When the gas-phase abstraction Rh(EtCp)(chd) + Br → Rh(cyclo[CH2CHCHCHCHCH])(EtCp) + HBr (chd: 1,3-cyclohexadiene) is calculated with ωB97M-V//ωB97X-D3(BJ) (remark: this method missed its lab check on activation energies), the activation enthalpy at 298 K relative to the separated reactants on the doublet surface is -10.7 kJ/mol.
When the AlCl3 adsorbate on the CoAl(110) slab with mixed Al–Co termination and a pre-existing adlayer of 6.6 CO units per nm² (in-plane cell area 0.91 nm²) is calculated with optB88-vdW//rev-vdW-DF2 (remark: the same calculation in rev-vdW-DF2 missed its lab check on clean surfaces; the layer rearranges into a higher form than its reference, and a lower one may exist), the chemisorption or physisorption energy (negative if bound) is -1.41 eV.
We ran r²SCAN on a hafnium-on-lanthanum substitution (HfLa) in A-type lanthanum oxide (+1 charge state, on the oxygen site with 4 lanthanum neighbors between 2.37 and 2.45 Å) (remark: such values missed their lab check) and found that its ΔEB(O 1s) w.r.t. perfect bulk (initial-state approx., 1 atom, 1.6 Å from defect center) is -0.19 eV, its initial-state O 1s core-level shift (CLS) in binding energy vs. pristine bulk, mean over 3 atoms 2.2 Å from the defect centre is 0.26 eV, its initial-state ΔEB(O 1s) w.r.t. perfect crystal (avg. of 3 atoms at r = 3.8 Å from defect center, lower-valued of 2 site types at this r) is -0.06 eV and its mean O 1s BE shift vs. defect-free bulk in the initial-state approximation (3 atoms 3.8 Å from the defect centre, higher-valued of 2 groups at this distance) is 0.37 eV.
When SiHCl2 adsorbate on the Ni/Si-terminated NiSi(111) surface carrying 1.9 C2H5C5H4 per nm² (in-plane cell area 1.54 nm²) is calculated with optB88-vdW//rev-vdW-DF2 (remark: the same calculation in rev-vdW-DF2 missed its lab check on clean surfaces), the formation energy (gas-phase references: HCl, SiH4, H2) is -2.93 eV.
We ran r2SCAN with HSE06 band edges on a tin-on-aluminum substitution (SnAl) in magnesium aluminate spinel (Fd-3m) (growth conditions chosen to minimise the dopant's formation energy, chemical potentials of 0 eV (Sn) and -4.19 eV (Al) referenced to the elements) (remark: not checked against measurements) and found that its ΔEf(q = +1) with the Fermi energy at the VBM is -2.79 eV, its ΔEf(q = 0) with the Fermi energy at the VBM is 3.01 eV, its ΔEf(q = -1) with the Fermi energy at the VBM is 8.35 eV, its ΔEf(q = -2) with the Fermi energy at the VBM is 15.68 eV and its formation energy with the Fermi level at midgap is 0.80 eV.
When orthorhombic antipolar Hf0.5Zr0.5O2 (space group No. 61, Pbca) containing holmium on 12.5% of its cation sites and charge-balancing oxygen vacancies on 3.12% of its O sites (zero pressure, one Hf14Zr14Ho4O62 SQS) is calculated with HSE06 on r2SCAN+rVV10 geometries (remark: not checked against measurements), the ΔE vs. Pca2_1 is 1.0 meV per formula unit.
When the reaction Ti(HN(CH3)2)(N(CH3)2)2CpN* → Ti(N(CH3)2)2CpN* + HN(CH3)2* on N/Ti-terminated TiN(100) is calculated with harmonic transition-state theory on r2SCAN+rVV10//rev-vdW-DF2 (remark: the same calculation in rev-vdW-DF2 missed its lab check on barriers; only an estimate, as no saddle converged), the base-10 logarithm of the forward reaction rate constant in s⁻¹ at 200 °C is 9.4, the base-10 logarithm of the forward reaction rate constant in s⁻¹ at 300 °C is 9.9, the base-10 logarithm of the forward reaction rate constant in s⁻¹ at 400 °C is 10.3 and the common logarithm of the rate constant of the back reaction in s⁻¹ per site, at 300 °C and unit coverages is -0.8.
When near-surface O out-diffusion in Ti(0001) (1.9 O atoms/nm², from the lowest-energy site at a depth of 2.15–4.3 Å to the lowest-energy site within 2.15 Å below the surface) is calculated with RPBE + harmonic transition-state theory on rescaled rev-vdW-DF2 geometries and vibrations (remark: the same calculation in rev-vdW-DF2 missed its lab check; magnetic, but relaxed without spin; a lower route may have been missed), the base-10 logarithm of the rate constant in s⁻¹ at 200 °C is -9.5, the base-10 logarithm of the rate constant in s⁻¹ at 300 °C is -5.6 and the base-10 logarithm of the rate constant in s⁻¹ at 400 °C is -2.8.